compound, symmetry, system, method, remark, result
BaCaLaN2, #10, -, DFT-LDA, doubtful: it includes the strain energy of another functional's geometry, energy of mixing from Ca2LaN2 and Ba2LaN2 in the R-3m structure 14.13 meV/atom
(0 0 1)-oriented NbGaF6 surface, #225, thickness t = 13.4 Å, hybrid DFT (HSE06), -, computed smallest direct gap 3.800 eV
Mg2Cd4S3Se3, P2/m, "Te substituting for Se (next to 2 Cd and 4 Mg), 1 in 6", DFT (PBEsol), -, computed gap between filled and empty levels 0.000 eV
Au3Ag2, I4/mmm, "neutral Ag interstitial, 25-atom cell, Ag-rich", DFT (PBEsol), -, defect formation energy 4.0 eV
Sr3Mg2In9, #12, -, DFT (r2SCAN), -, lattice constant a 15.23 Å; lattice constant b 11.02 Å; lattice constant c 4.846 Å
cubic strontium ferrate(IV), -, -, PBEsol+DMFT, -, largest lasting moment of a d shell in the paramagnet 3.706 μB; largest instantaneous moment of a d shell 3.873 μB
Cd2ZnS2Te, #44, -, DFT (PBEsol), -, volume 26 Å³/atom
CaI2, -, sheet, HISS, -, computed widest gap near the Fermi level 5.545 eV; computed gap between filled and empty levels 5.545 eV